Calculated properties

| compound | symmetry | system | theory | remark | result |
|---|---|---|---|---|---|
| Ti6C3O2 | C2/m | - | r²SCAN | −0.78 eV and −1.31 eV on other faces | r2SCAN-calculated hydrogen adsorption energy ΔE_H -0.803 eV |
| calcium tetraboride (CaB4) | P4/mbm | - | r²SCAN | −0.85 eV and −1.05 eV on other faces | r2SCAN-calculated hydrogen adsorption energy ΔE_H -1.81 eV |
| ZnBe3Ti2(10-10) surface | P6_3/mmc | - | r²SCAN | - | r2SCAN-calculated hydrogen adsorption energy ΔE_H -1.13 eV; ΔE_OH* (r2SCAN) -2.389 eV; r2SCAN adsorption energy of H relative to that of OH 1.25 eV |
| Ir3Ca2O8(100) surface | C2/m | - | r²SCAN | - | r2SCAN-calculated hydrogen adsorption energy ΔE_H -0.888 eV |
| FeMn4Ge(001) surface | Cm | slab: large | r²SCAN | - | r2SCAN-calculated hydrogen adsorption energy ΔE_H -0.56 eV; r2SCAN-calculated nitrogen adsorption energy ΔE_N -1.52 eV; E_ads(H) − E_ads(N) (r2SCAN) 0.96 eV |
| Ga3Zr4Ge(111) surface | Pmm2 | slab: large | r²SCAN | - | r2SCAN-calculated hydrogen adsorption energy ΔE_H -0.79 eV; r2SCAN-calculated nitrogen adsorption energy ΔE_N -2.02 eV; E_ads(H) − E_ads(N) (r2SCAN) 1.23 eV |
| CaNi10P6 | Pnma | (210) surface | r²SCAN | - | r2SCAN-calculated hydrogen adsorption energy ΔE_H -0.691 eV |
| rhodium diantimonide (RhSb2) | P2_1/c | (100) face, slab: large | r²SCAN | - | r2SCAN-calculated hydrogen adsorption energy ΔE_H -0.15 eV; ΔE_CO* (r2SCAN) -1.497 eV; r2SCAN adsorption energy of H relative to that of CO 1.35 eV |
| FeTbSi(001) surface | P4/nmm | - | r²SCAN | - | r2SCAN-calculated hydrogen adsorption energy ΔE_H -0.15 eV |
| PdAsSe(100) surface | P2_13 | - | r²SCAN | - | r2SCAN-calculated hydrogen adsorption energy ΔE_H 0.049 eV; ΔE_CO* (r2SCAN) -0.42 eV; r2SCAN adsorption energy of H relative to that of CO 0.46 eV |
| ZnNi6Sb(10-10) surface | P-6m2 | - | r²SCAN | - | r2SCAN-calculated hydrogen adsorption energy ΔE_H -0.67 eV; r2SCAN-calculated oxygen adsorption energy ΔE_O 0.13 eV; E_ads(H) − E_ads(O) (r2SCAN) -0.80 eV |
| L12 Ni3Mn(111) surface | Pm-3m | - | r²SCAN | - | r2SCAN-calculated hydrogen adsorption energy ΔE_H -0.66 eV; r2SCAN-calculated chlorine adsorption energy ΔE_Cl -1.64 eV; E_ads(H) − E_ads(Cl) (r2SCAN) 0.98 eV |
| Co2FeGa | Fm-3m | (110) surface | r²SCAN | - | r2SCAN-calculated hydrogen adsorption energy ΔE_H -0.76 eV; ΔE_CH3* (r2SCAN) 0.21 eV; r2SCAN adsorption energy of H relative to that of CH3 -0.97 eV |
| HfTiNbC3 | Imm2 | (010) surface | r²SCAN | - | r2SCAN-calculated hydrogen adsorption energy ΔE_H -0.28 eV; ΔE_OH* (r2SCAN) -0.562 eV; r2SCAN adsorption energy of H relative to that of OH 0.28 eV |
| MoCeN2 | Pnma | - | r²SCAN | - | r2SCAN-calculated hydrogen adsorption energy ΔE_H -1.12 eV; ΔE_OH* (r2SCAN) -2.035 eV; r2SCAN adsorption energy of H relative to that of OH 0.91 eV |
| Zr4O(0001) surface | R-3 | slab: large | r²SCAN | - | r2SCAN-calculated hydrogen adsorption energy ΔE_H -1.28 eV |
| Nb2Zr(001) surface | I4/mmm | slab: large | r²SCAN | - | r2SCAN-calculated hydrogen adsorption energy ΔE_H -0.824 eV |
| cubic perovskite NbBaO3(210) surface | Pm-3m | slab: large | r²SCAN | - | r2SCAN-calculated hydrogen adsorption energy ΔE_H -1.08 eV |
| CrNi15Sb4 | P21/m | (001) surface, slab: large | r²SCAN | - | r2SCAN-calculated hydrogen adsorption energy ΔE_H -0.81 eV; ΔE_CO* (r2SCAN) -2.229 eV; r2SCAN adsorption energy of H relative to that of CO 1.41 eV |
| Ru2Si(210) surface | Pnma | - | r²SCAN | - | r2SCAN-calculated hydrogen adsorption energy ΔE_H -0.72 eV |
| Ag5Li8(100) surface | I-43m | - | r²SCAN | - | r2SCAN-calculated hydrogen adsorption energy ΔE_H -0.37 eV; r2SCAN-calculated sulfur adsorption energy ΔE_S -2.66 eV; E_ads(H) − E_ads(S) (r2SCAN) 2.29 eV |
| PdAs2O6 | P-31m | (10-12) surface | r²SCAN | - | r2SCAN-calculated hydrogen adsorption energy ΔE_H -0.514 eV |
| Ga2Pd13 | P-1 | - | r²SCAN | - | r2SCAN-calculated hydrogen adsorption energy ΔE_H -0.69 eV; r2SCAN-calculated sulfur adsorption energy ΔE_S -1.85 eV; E_ads(H) − E_ads(S) (r2SCAN) 1.17 eV |
| L12 Zn3Ti(111) surface | - | - | r²SCAN | - | r2SCAN-calculated hydrogen adsorption energy ΔE_H -0.43 eV; r2SCAN-calculated sulfur adsorption energy ΔE_S -2.08 eV; E_ads(H) − E_ads(S) (r2SCAN) 1.65 eV |
| Al4FeSc2Si2(001) surface | I4/mmm | - | r²SCAN | - | r2SCAN-calculated hydrogen adsorption energy ΔE_H 0.378 eV; ΔE_CO* (r2SCAN) -0.79 eV; r2SCAN adsorption energy of H relative to that of CO 1.16 eV |
| Zr4TaN4 | I4/m | (001) surface | r²SCAN | - | r2SCAN-calculated hydrogen adsorption energy ΔE_H -0.60 eV; ΔE_OH* (r2SCAN) -1.856 eV; r2SCAN adsorption energy of H relative to that of OH 1.26 eV |
| Li3YCu8 | P3m1 | - | r²SCAN | - | r2SCAN-calculated hydrogen adsorption energy ΔE_H -0.68 eV |
| Au5Ag(20-1) surface | Cm | - | r²SCAN | - | r2SCAN-calculated hydrogen adsorption energy ΔE_H 0.01 eV; ΔE_OOH* (r2SCAN) 4.131 eV; r2SCAN adsorption energy of H relative to that of OOH -4.13 eV |
| ordered Zr0.75Ti0.25Fe2(0001) surface | R3m | - | r²SCAN | - | r2SCAN-calculated hydrogen adsorption energy ΔE_H -0.82 eV; r2SCAN-calculated sulfur adsorption energy ΔE_S -3.56 eV; E_ads(H) − E_ads(S) (r2SCAN) 2.74 eV |
| MgFe2O4 | Fd-3m | (100) surface | r²SCAN | - | r2SCAN-calculated hydrogen adsorption energy ΔE_H -0.67 eV |
| Cu2DySi2(103) surface | I4/mmm | slab: large | r²SCAN | - | r2SCAN-calculated hydrogen adsorption energy ΔE_H -0.313 eV; ΔE_CO* (r2SCAN) -0.93 eV; r2SCAN adsorption energy of H relative to that of CO 0.61 eV |
| Al5Cu5Sr2(010) surface | Amm2 | - | r²SCAN | - | r2SCAN-calculated hydrogen adsorption energy ΔE_H -0.767 eV |